According to HSE06 on r2SCAN geometries, an O atom (bonded to 1 In and 2 Ga; 2.71 Å from the defect) at interstitial H (charge -1; as H on metal; nearest metals In at 2.1 Å, In at 2.1 Å, Zn at 2.7 Å, Ga at 2.7 Å and In at 2.7 Å) in amorphous InGaZnO4 (remark: such values missed their lab check; a learned potential made the glass; usually not the lowest form at this charge) has an oxygen-17 quadrupolar coupling C_Q of 5.10 MHz. According to LAK on r2SCAN geometries, an O atom (bonded to 2 In, 1 Ga and 1 Zn; 2.35 Å from the defect) at interstitial H (charge -1; as a hydroxyl; nearest metals Zn at 2.5 Å, In at 2.7 Å, Ga at 2.7 Å, Ga at 2.9 Å and Ga at 3.0 Å) in amorphous phase of In-Ga-Zn-O with 2:1:2 cation stoichiometry (remark: such values missed their lab check; a learned potential made the glass; it may ionize in a larger cell; metals trap two of the electrons, and in HSE06 such forms are almost never as stable as charge +1; includes a lasting rearrangement of the glass; the sign means little, as η is near 1) has an oxygen-17 quadrupolar coupling C_Q of 2.16 MHz. According to DFT (r2SCAN), an O atom (bonded to 4 In; 3.27 Å from the defect) at interstitial H (charge +1; as a hydroxyl; nearest metals In at 2.7 Å, Ga at 2.7 Å, In at 2.7 Å, Ga at 2.8 Å and In at 2.9 Å) in amorphous InGaO_x (In/Ga = 1/1) (remark: such values missed their lab check; a learned potential made the glass; includes a lasting rearrangement of the glass) has an oxygen-17 quadrupolar coupling C_Q of 2.47 MHz and an asymmetry η$_{Q}$ of the quadrupole coupling tensor of 0.76. According to LAK on r2SCAN geometries, an O atom (bonded to 2 In and 1 Ga; to 3 In and 1 Ga without the defect; 3.34 Å from the defect) at interstitial H (charge -1; as a hydroxyl; nearest metals Zn at 2.4 Å, In at 2.7 Å, In at 2.8 Å, Ga at 2.8 Å and Ga at 3.0 Å) in amorphous phase of In-Ga-Zn-O with 1:3:2 cation stoichiometry (remark: such values missed their lab check; a learned potential made the glass; it may ionize in a larger cell; metals trap two of the electrons, and in HSE06 such forms are almost never as stable as charge +1) has an oxygen-17 quadrupolar coupling C_Q of 4.32 MHz. At the DFT (r2SCAN) level, an O atom (bonded to 1 Ga and 2 Zn; 1.82 Å from the defect) at an O vacancy holding two H (charge +2; as one H on metal and a hydroxyl; the missing O was bonded to 1 Ga and 3 Zn; nearest metals Ga at 1.7 Å, Zn at 2.0 Å, Zn at 2.1 Å, Zn at 2.4 Å and Ga at 3.3 Å) in amorphous phase of In-Ga-Zn-O with 1:3:6 cation stoichiometry (remark: such values missed their lab check; a learned potential made the glass; includes a lasting rearrangement of the glass; the sign means little, as η is near 1) shows an oxygen-17 quadrupolar coupling C_Q of -3.69 MHz and an asymmetry η$_{Q}$ of the quadrupole coupling tensor of 0.96. According to DFT (r2SCAN), an O atom (bonded to 1 In and 3 Zn; 2.53 Å from the defect) at interstitial H (charge -1; as H on metal; nearest metals Zn at 1.6 Å, Zn at 1.8 Å, In at 2.2 Å, Zn at 2.6 Å and Zn at 3.4 Å) in amorphous In-Zn oxide (In:Zn = 1:3) (remark: such values missed their lab check; a learned potential made the glass; usually not the lowest form at this charge; includes a lasting rearrangement of the glass) has an oxygen-17 quadrupolar coupling C_Q of 1.24 MHz and an asymmetry η$_{Q}$ of the quadrupole coupling tensor of 0.73. According to HSE06 on r2SCAN geometries, an O atom (bonded to 3 In and 1 Zn; 3.29 Å from the defect) at an O vacancy (charge 0; the missing O was bonded to 4 In; nearest metals In at 1.8 Å, In at 2.0 Å, In at 2.8 Å, In at 2.8 Å and In at 3.7 Å) in amorphous InZnO_x (In/Zn = 5/1) (remark: such values missed their lab check; a learned potential made the glass; the structure isn't a minimum in HSE06; it may ionize in a larger cell; includes a lasting rearrangement of the glass) has an oxygen-17 quadrupolar coupling C_Q of 4.21 MHz. At the HSE06 on r2SCAN geometries level, an O atom (bonded to 3 In and 1 Ga; 3.38 Å from the defect) at an O vacancy holding one H (charge +1; as H on metal; the missing O was bonded to 2 In and 2 Ga; nearest metals In at 2.0 Å, Ga at 2.3 Å, In at 2.3 Å, Ga at 2.4 Å and In at 2.9 Å) in amorphous phase of In-Ga-Zn-O with 3:2:1 cation stoichiometry (remark: such values missed their lab check; a learned potential made the glass; the sign means little, as η is near 1) shows an oxygen-17 quadrupolar coupling C_Q of -2.80 MHz. According to LAK on r2SCAN geometries, an O atom (bonded to 4 In; to 3 In without the defect; 3.62 Å from the defect) at interstitial H (charge -1; as a hydroxyl; nearest metals In at 2.6 Å, Ga at 2.6 Å, Ga at 2.8 Å, In at 2.8 Å and In at 3.1 Å) in amorphous phase of In-Ga-Zn-O with 10:1:1 cation stoichiometry (remark: such values missed their lab check; a learned potential made the glass; it may ionize in a larger cell; metals trap two of the electrons, and in HSE06 such forms are almost never as stable as charge +1; includes a lasting rearrangement of the glass) has an oxygen-17 quadrupolar coupling C_Q of -3.10 MHz. At the LAK on r2SCAN geometries level, an O atom (bonded to 1 Ga and 2 Zn; 2.93 Å from the defect) at interstitial H (charge -1; as a hydroxyl; nearest metals Zn at 2.5 Å, Zn at 2.5 Å, Zn at 2.6 Å, Zn at 2.6 Å and Zn at 3.1 Å) in amorphous Ga-Zn oxide (Ga:Zn = 1:5) (remark: such values missed their lab check; a learned potential made the glass; metals trap two of the electrons, and in HSE06 such forms are almost never as stable as charge +1; includes a lasting rearrangement of the glass; the sign means little, as η is near 1) shows an oxygen-17 quadrupolar coupling C_Q of -3.57 MHz. According to HSE06 on r2SCAN geometries, an O atom (bonded to 2 Ga and 1 Zn; 3.44 Å from the defect) at interstitial H (charge +1; as a hydroxyl; nearest metals Ga at 2.4 Å, Ga at 2.4 Å, Ga at 2.9 Å, Ga at 3.1 Å and Ga at 3.7 Å) in amorphous GaZnO_x (Ga/Zn = 1/1) (remark: such values missed their lab check; a learned potential made the glass) has an oxygen-17 quadrupolar coupling C_Q of 5.51 MHz. At the HSE06 on r2SCAN geometries level, an O atom (bonded to 1 In and 2 Ga at 1.81 to 2.19 Å) in amorphous In-Ga oxide (In:Ga = 3:1) (defect-free, quenched sample 2) (remark: such values missed their lab check; a learned potential made the glass) shows an oxygen-17 quadrupolar coupling C_Q of 5.61 MHz. At the DFT (r2SCAN) level, an O atom (bonded to 3 In and 1 Zn; 2.74 Å from the defect) at an O vacancy holding two H (charge +2; as one H on metal and a hydroxyl; the missing O was bonded to 4 In; nearest metals In at 2.0 Å, In at 2.3 Å, In at 2.4 Å, In at 2.7 Å and In at 3.6 Å) in amorphous phase of In-Ga-Zn-O with 2:1:1 cation stoichiometry (remark: such values missed their lab check; a learned potential made the glass) shows an oxygen-17 quadrupolar coupling C_Q of 2.91 MHz and an asymmetry η$_{Q}$ of the quadrupole coupling tensor of 0.67. According to LAK on r2SCAN geometries, an O atom (bonded to 2 In and 1 Zn; to 2 In and 2 Zn without the defect; 3.67 Å from the defect) at interstitial H (charge -1; as H on metal; nearest metals Zn at 1.6 Å, Zn at 1.7 Å, In at 2.9 Å, In at 3.1 Å and Zn at 3.3 Å) in amorphous phase of In-Ga-Zn-O with 2:1:3 cation stoichiometry (remark: such values missed their lab check; a learned potential made the glass; usually not the lowest form at this charge) has an oxygen-17 quadrupolar coupling C_Q of -3.07 MHz. At the LAK on r2SCAN geometries level, an O atom (bonded to 2 In and 2 Zn; 3.25 Å from the defect) at an O vacancy holding one H (charge +1; as H on metal; the missing O was bonded to 2 In and 2 Zn; nearest metals Zn at 2.0 Å, Zn at 2.1 Å, In at 2.1 Å, In at 2.4 Å and Zn at 3.4 Å) in amorphous InZnO_x (In/Zn = 1/2) (remark: such values missed their lab check; a learned potential made the glass) shows an oxygen-17 quadrupolar coupling C_Q of -1.16 MHz. According to LAK on r2SCAN geometries, an O atom (neighbours In at 2.12 Å (which has 5 O), In at 2.15 Å (5 O), In at 2.27 Å (6 O), In at 2.40 Å (5 O); 2.55 Å from the defect) at interstitial H (charge -1; as H on metal; nearest metals In at 1.9 Å, In at 2.0 Å, In at 2.8 Å, In at 3.1 Å and In at 3.4 Å) in amorphous phase of In-Ga-Zn-O with 2:2:1 cation stoichiometry (remark: such values missed their lab check; a learned potential made the glass; usually not the lowest form at this charge) has an oxygen-17 quadrupolar coupling C_Q of 2.06 MHz and an asymmetry η$_{Q}$ of the quadrupole coupling tensor of 0.87. According to r2SCAN with semicore states, an O atom (bonded to 1 In, 1 Ga and 1 Zn at 1.84 to 2.18 Å) in amorphous phase of In-Ga-Zn-O with 5:1:3 cation stoichiometry (sample 4, generated by quenching, no defect introduced) (remark: such values missed their lab check; a learned potential made the glass) has an oxygen-17 quadrupolar coupling C_Q of 5.48 MHz. According to HSE06 on r2SCAN geometries, an O atom (neighbours Ga at 1.88 Å (which has 4 O), In at 2.10 Å (5 O), In at 2.11 Å (4 O); 2.62 Å from the defect) at an O vacancy (charge 0; the missing O was bonded to 4 In; nearest metals In at 1.7 Å, In at 1.9 Å, In at 2.4 Å, In at 2.7 Å and In at 3.5 Å) in amorphous phase of In-Ga-Zn-O with 4:1:1 cation stoichiometry (remark: such values missed their lab check; a learned potential made the glass) has an oxygen-17 quadrupolar coupling C_Q of 2.64 MHz and an asymmetry η$_{Q}$ of the quadrupole coupling tensor of 0.24. At the HSE06 on r2SCAN geometries level, an O atom (bonded to 1 In, 1 Ga and 2 Zn; 3.23 Å from the defect) at an O vacancy (charge +2; the missing O was bonded to 1 In, 1 Ga and 2 Zn; nearest metals Zn at 2.4 Å, Zn at 2.4 Å, Ga at 2.6 Å, Zn at 3.3 Å and Ga at 3.4 Å) in amorphous phase of In-Ga-Zn-O with 1:1:2 cation stoichiometry (remark: such values missed their lab check; a learned potential made the glass; includes a lasting rearrangement of the glass) shows an oxygen-17 quadrupolar coupling C_Q of 3.18 MHz. According to r2SCAN with semicore states, an O atom (bonded to 3 Ga at 1.81 to 2.05 Å) in amorphous Ga$_{2}$O$_{3}$ (sample 3, generated by quenching, no defect introduced) (remark: such values missed their lab check; a learned potential made the glass) has an oxygen-17 quadrupolar coupling C_Q of 4.94 MHz. According to r2SCAN with semicore states, an O atom (bonded to 1 Ga and 3 Zn at 1.81 to 2.05 Å) in amorphous phase of In-Ga-Zn-O with 1:1:4 cation stoichiometry (sample 2, generated by quenching, no defect introduced) (remark: such values missed their lab check; a learned potential made the glass) has an oxygen-17 quadrupolar coupling C_Q of -1.78 MHz. According to HSE06 on r2SCAN geometries, an O atom (neighbours Ga at 1.81 Å (which has 4 O), Ga at 1.86 Å (5 O), Ga at 2.29 Å (4 O); 2.44 Å from the defect) at interstitial H (charge -1; as H on metal; nearest metals Zn at 1.7 Å, Ga at 1.7 Å, Zn at 3.1 Å, Ga at 3.2 Å and Zn at 3.2 Å) in amorphous GaZnO_x (Ga/Zn = 5/1) (remark: such values missed their lab check; a learned potential made the glass; usually not the lowest form at this charge; includes a lasting rearrangement of the glass) has an oxygen-17 quadrupolar coupling C_Q of 5.37 MHz and an asymmetry η$_{Q}$ of the quadrupole coupling tensor of 0.76.